A Mo atom (in F5Mo; bonded to 5 F, and to O of the surface) of reacted MoF6 (split into F5Mo (on O) and F (on Hf)) on amine-functionalized monoclinic HfO2(001) bearing 3.8 bridging NH2 and 3.8 bridging OH groups per square nanometer (0.95 nm⁻² coverage) was studied in r2SCAN ΔSCF on r2SCAN+rVV10 geometries (remark: not checked against measurements; the surface is metastable, as it has a lower form; other products may be lower; less sure, as electrons probably drifted into a level that the hole pulls down; less sure for a transition metal in a compound), where its Mo 3d5/2 CLS relative to Mo coordinated to 6 F in an isolated MoF6 molecule equals -5.12 eV and its Mo 3d5/2 final-state shift (screening part only) vs. Mo bonded to 6 F in MoF6(g) equals -2.19 eV.

Within HSE06 ΔSCF on r2SCAN+rVV10 geometries, a Mo atom (in Cl2MoO2; bonded to 2 O and 2 Cl, and to Br of the surface) of reacted MoO2Cl2 (turned into BrCl2MoO2 (with Br from the slab, on Si)) on Si(100)-(2×1), with one Br on each dimer atom (coverage 0.85 per nm²) (remark: not checked against measurements; other products may be lower; less sure, as electrons probably drifted into a level that the hole pulls down; less sure for a transition metal in a compound) is found to have a Mo 3d5/2 core-level shift (CLS) referenced to Mo with 2 O and 2 Cl neighbors in the free MoO2Cl2 molecule of -2.83 eV.